DFT results

The band of the Ge-H stretch of GeH bonded to Ge and two Si (one mode per cell) at the reacting site after the step SnH4(g) → SnH3* + H* (at the two atoms of one dimer (bare Ge and bare Ge)) on otherwise H-terminated Si(001)-2×1 (2.4 nm² per periodic cell) was studied in PBEsol (remark: the product may have lower forms), where its harmonic wavenumber equals 2009 cm-1.